Q: What does r2SCAN+rVV10 give for I-42d AgAlS2(101) on I4/mcm TlInSe2(211)?
A: The ideal work of separation is 0.719 J/m^2, the shortest nearest-neighbor distance across the interface is 2.45 Å and the interface dipole Δ is 0.999 eV.

Q: What does r2SCAN+rVV10 give for Fm-3m Ag(100) on I-42d ZnSnSb2(100) (remark: this method failed a lab check: work of separation)?
A: The ideal work of separation is 1.08 J/m^2.

Q: What does r2SCAN+rVV10 give for CrN(100)/NaBr(100)?
A: The ideal work of separation is 0.416 J/m^2, the shortest nearest-neighbor distance across the interface is 3.01 Å and the interface dipole Δ is 0.816 eV.

Q: What does r2SCAN+rVV10 give for ferroelectric orthorhombic HfO₂(100)/MgTi₂O₅(110)?
A: The ideal work of separation is 1.58 J/m^2, the shortest nearest-neighbor distance across the interface is 1.88 Å and the interface dipole Δ is 1.13 eV.

Q: What does r2SCAN+rVV10 give for Co₂MnSi(110)/Ge(110) (remark: this method failed a lab check: work of separation)?
A: The ideal work of separation is 2.89 J/m^2.

Task: estimate the r2SCAN+rVV10 result for AgGaTe₂(101)/PbS(111).
Answer: ideal work of separation 0.482 J/m^2, shortest nearest-neighbor distance across the interface 2.45 Å and interface dipole Δ 1.07 eV

Task: estimate the r2SCAN+rVV10 result for PbTi₃O₇(100)/TiO₂(101) (I4₁/amd).
Answer: ideal work of separation 0.893 J/m^2, shortest nearest-neighbor distance across the interface 1.89 Å and interface dipole Δ -1.29 eV

Q: What does r2SCAN+rVV10 give for Fm-3m PaN(111) on R-3m NaRhO2(0001) (remark: this method failed a lab check: work of separation)?
A: The ideal work of separation is 0.802 J/m^2.